## Zn(iPr)2 adsorbed on hydroxylated α-Al2O3(0001), with 15.3 bridging OH per nm², molecularly adsorbed at 0.73 per nm²
r²SCAN+rVV10 results
d_min(Zn_ads-O_surf): 2.15 Å
largest change in Zn–C bond distance upon adsorption: 0.067 Å

## ZnMe2 adsorbed on hydroxylated β-Ga2O3(010), with 5.8 terminal OH and 5.8 bridging OH per nm², molecularly adsorbed at 0.73 per nm²
r²SCAN+rVV10 results
remark: at best metastable, as a reacted form is lower in r2SCAN+rVV10
d_min(Zn_ads-O_surf): 2.31 Å
largest change in Zn–C bond distance upon adsorption: 0.044 Å